Calculated properties

PBEsol on r²SCAN+rVV10 geometries gives N-substituted CaTiO3 perovskite (2 N replacing O, 1 O vacancy, 8-f.u. cell) (most stable configuration found, fully relaxed, P1 symmetry, pseudocubic a ≤ b ≤ c) (remark: not checked against measurements) a site-averaged aa component of the Ca Born effective charge tensor of 2.42 e, a mean Born effective charge Z*_bb of Ca of 2.39 e, an average Born effective charge of Ca along the c axis of 2.53 e, a site-averaged aa component of the Ti Born effective charge tensor of 6.44 e, a mean Born effective charge Z*_bb of Ti of 6.59 e and an average Born effective charge of Ti along the c axis of 6.02 e.

HSE06-D3(BJ)//r²SCAN+rVV10 gives the reaction Mg(C5H5)2(g) → MgC5H5* + C5H5* (dissociative adsorption; MgC5H5 goes to the As atom and C5H5 to the Ga atom) at two bonded surface atoms (bare Ga and bare As) on clean GaAs (110) (1.35 nm² simulation cell) (remark: r2SCAN+rVV10 missed its lab check on barriers; the saddle covers only part of the step) an E_a from the adsorbed state of 0.53 eV, an apparent barrier referenced to separated reactants of -0.44 eV, a reverse barrier height E_b,rev of 0.66 eV and an overall energy barrier (largest rise from any state to a later one) of 0.53 eV.

ωB97X-D3(BJ) predicts that gaseous InMe3(OMe2)⁺ (doublet, cation of: (dimethyl ether)trimethylindium) has a max. bond angle C-In-O of 100 deg.

HSE06 on r²SCAN geometries gives a Ga atom (bonded to 5 O; to 4 O without the defect; 3.85 Å from the defect) at interstitial H (charge -1; as a hydroxyl; nearest metals In at 2.4 Å, Zn at 2.5 Å, In at 2.5 Å, In at 2.8 Å and In at 2.9 Å) in a-InGaZnO (In:Ga:Zn = 4:1:1) (remark: such values missed their lab check; a learned potential made the glass; metals trap two of the electrons, and in HSE06 such forms are almost never as stable as charge +1; includes a lasting rearrangement of the glass; the sign means little, as η is near 1) a ⁷¹Ga C_Q of 7.6 MHz.

LDA on r²SCAN+rVV10 geometries predicts that a free-standing (-111) film of 6 cation layers cut from monoclinic (P21/c) ZrO2 (bare, doped with 2 La for Zr and 1 O vacancy per 44 Å² cell, dopants in the second cation layer) (remark: the same calculation in r2SCAN+rVV10 missed its lab check) has an energy change on moving La from the middle of the film to the given site (negative if favorable) of -0.335 eV per La.

DD-PBE0 on HSE06 geometries predicts that Ge on Si's site next to a vacancy of Si in diamond cubic Si (space group Fd-3m) (charge -1, spin 3/2, about C3v symmetry, nucleus: Ge with 3 Si at 2.44 Å, part of the defect, 3.43 Å from the atom with the most spin) (remark: the ground state is unsure; the isotropic part lacks core polarization) has an a_iso(⁷³Ge) of -88.0 MHz and a ⁷³Ge axial hyperfine parameter b (defined by A∥ = a + 2b) of -3.50 MHz.

CCSD(T)//ωB97X-D3(BJ) predicts that the dissociation of GeClI into GeCl and I in the gas phase (remark: not checked against measurements) has a bond cleavage energy at 0 K of 2.69 eV.

ωB97M-V//PBE0-D3(BJ) gives the gas-phase reaction SiH2(NEt2)2 → SiH2(NHEt)(NEt2) + C2H4 (remark: not checked against measurements) a ΔH(298 K) of reaction of 74.3 kJ mol⁻¹, a free energy change ΔG for the reaction at 298 K, 1 bar of 25 kJ mol⁻¹, a free energy change ΔG for the reaction at 500 K, 1 bar of -11 kJ mol⁻¹ and a free energy change ΔG for the reaction at 700 K, 1 bar of -46 kJ mol⁻¹.

ωB97M-V/SMD//B3LYP-D4 predicts that the first transition state in the aqueous cleavage of the Ge-Cl bond of Ge(OH)3-Cl by OH⁻ (3 further explicit waters, etchant at 1 mol/L, associative path; at this point: Ge-O forms) has a bond order (Wiberg) of the Ge–Cl linkage to the departing fragment of 0.69, an IAO partial charge of the central Ge of 1.55 e, an IAO charge on the leaving Cl of -0.47 e and a Wiberg bond index (WBI) for the incipient Ge–O bond of 0.14.

r2SCAN predicts that Pd on Ge's site in zinc-blende GeSi (space group F-43m) (ordered model, neutral) (remark: rough, as its electronic state depends on the k-points; rough, as an atom is too loosely held to be harmonic) has a k_stretch(Pd–Si) for the nearest Si of 7.8 eV/Å², a radial Pd–Si force constant k_r (2nd closest neighbouring Si atom) of 7.8 eV/Å² and a radial force constant per pair for the 3rd to 4th shortest Pd–Si distances of 6.2 eV/Å².

PBE0-D3(BJ)//ωB97X-D3(BJ) predicts that e + MnCl → Mn+ + Cl- + e (ion-pair production, gas phase) (remark: not checked against measurements) has an E_th (thermochemical, 0 K) of 7.35 eV.

PBEsol ΔSCF on r²SCAN+rVV10 geometries predicts that a surface Al atom (bonded to 6 Ni and 3 Al, and to Cl of the adsorbate; 0.1 Å above the adsorbate-free surface's top heavy atom; one of 4 alike) beside intact adsorbed TiCl4 on bare NiAl(110) (coverage 1.08 per nm²) (remark: its lab check passed, but had no case like this) has an aluminum 2p3/2 core-electron binding energy shift (ΔCEBE) from the same level in the substrate of 0.40 eV.

PBE0-D3(BJ)//ωB97X-D3(BJ) predicts that the electron-induced dipolar dissociation of gaseous CrO(OH) into CrO⁺ and OH⁻ (remark: not checked against measurements) has an E_th (thermochemical, 0 K) of 11.04 eV.

ωB97M-V//ωB97X-D3(BJ) gives the gas-phase dissociative ionization e⁻ + CrCp2 → CrCp⁺ + Cp + 2 e⁻ (remark: not checked against measurements) an E_th (thermochemical, 0 K) of 10.08 eV.

r2SCAN gives a Zn atom (neighbours O at 1.81, 1.86 and 2.03 Å; nearest metal In at 3.13 Å; 2.93 Å from the defect) at an O vacancy (charge +2; the missing O was bonded to 2 In, 1 Ga and 1 Zn; nearest metals Ga at 2.1 Å, In at 2.2 Å, In at 2.7 Å, Zn at 2.9 Å and Ga at 3.1 Å) in a-InGaZnO4 (low density, 4.75 g/cc) (remark: not checked against measurements; a learned potential made the glass; includes a lasting rearrangement of the glass; without the cell's charged background, about 0.2 eV higher per unit of positive charge; with the core hole its sign may differ) a Zn 1s BE shift (initial state only) vs. mean Zn BE of the defect-free film of 0.93 eV and an initial-state Zn 1s core-level binding energy shift relative to the same atom in the defect-free structure of 0.86 eV.

r²SCAN on r²SCAN+rVV10 geometries predicts that a surface O atom (bonded to 3 Zr, and to Hf of the adsorbate; 1.1 Å below the adsorbate-free surface's top heavy atom) beside the adsorbed product of the step O-H* + HfCl4 → O-HfCl3* + HCl on hydroxylated monoclinic ZrO2(-111), with 4.5 bridging OH per nm² (coverage 0.75 per nm²) (remark: the product may have lower forms) has a ground-state QTAIM charge of O of -1.33 e and a Bader charge of O with the core hole (hole charge included) of -0.83 e.